Ca3GeAs4 (Pnma) by r²SCAN+rVV10 => mean Bader atomic volume of calcium 15.0 Å^3, mean Bader atomic volume of germanium 17.9 Å^3, mean Bader atomic volume of arsenic 33.2 Å^3